DFT results

[r2SCAN meta-GGA] orthorhombic As3 In5 P2 (No. 44), (010) biaxial strain, ε = +1%: V/N = 28 Å³ per atom
[DFT (PBEsol)] TiTaO4 (P-4m2), at 12 GPa: V/N = 10 Å³ per atom